| crystal | symmetry | case | method | remark | surface energy [J m-2] |
|---|---|---|---|---|---|
| monoclinic iridium cobalt silicide (IrCoSi$_{2}$) | No. 4 | (001) slab, 18.5 Å thick film | DFT-LDA | doubtful: it includes the strain energy of another functional's geometry | 2.1 |
| indium antimonide (InSb) | - | (110) slab, 9.2 Å thick film | GGA-PBE | - | 0.4 |
| TaN | P-62m | (10-10) surface, 10.6 Å film | GGA-PBE | - | 3.3 |
| orthorhombic GeO$_{4}$Si | No. 18 | (010) slab, 4.7 Å thick film | GGA-PBEsol | doubtful: it includes the strain energy of another functional's geometry | 0.8 |
| monoclinic yttrium niobium oxide (YNbO$_{4}$) | No. 4 | (100) slab, 10.4 Å thick film | GGA-PBE | - | 0.8 |
| tetragonal intermetallic Zr$_{2}$Fe | No. 140 | (101) slab, 8.3 Å thick film | BLYP | doubtful: it includes the strain energy of another functional's geometry | 1.5 |
| trigonal CN$_{2}$Ti$_{2}$V | No. 164 | (10$\bar{1}$0) slab, 5.2 Å thick film | GGA-PBE | doubtful | 2.6 |
| trigonal As$_{2}$GaIn$_{2}$Sb | No. 156 | (11$\bar{2}$0) slab, 6.5 Å thick film | r²SCAN+D4 | doubtful: it includes the strain energy of another functional's geometry | 0.6 |
| Ta2AsP | Imm2 | (010) surface, 5.1 Å film | GGA-PBE | doubtful: it includes the strain energy of another functional's geometry | 2.6 |
| rock-salt HfN | - | (001) slab, 11.3 Å thick film | GGA-PBE | - | 1.5 |
| monoclinic cobalt palladium silicide (CoPdSi$_{2}$) | No. 4 | (100) slab, 4.6 Å thick film | MACE-MPA-0 (machine-learned potential) | - | 1.0 |
| h-Al$_{2}$Ti | - | (010) slab, 12.0 Å thick film | SevenNet-l3i5 (machine-learned potential) | - | 1.4 |
| C54 TiSi2 | Fddd | (001) surface, 10.7 Å film | GGA-PBE | - | 1.9 |
| hexagonal Si$_{2}$Y | - | (11$\bar{2}$0) slab, 8.1 Å thick film | PET-MAD-S 1.6 (machine-learned potential) | - | 0.7 |
| Al4PAs2Sb | R3m | (11-20) surface, 4.1 Å film | r2SCAN meta-GGA | doubtful: it includes the strain energy of another functional's geometry | 0.6 |
| baddeleyite-type HfO$_{2}$ | - | (001) slab, 7.9 Å thick film | GGA-PBE | - | 1.3 |